ThMo2Ge2C in P4/mbm, (001) surface
functional: r²SCAN+rVV10
surface energy per unit area: 1.81 J/m²

SrPb3S4 in R-3m, (01-18) surface
functional: r²SCAN+rVV10
surface energy per unit area: 0.38 J/m²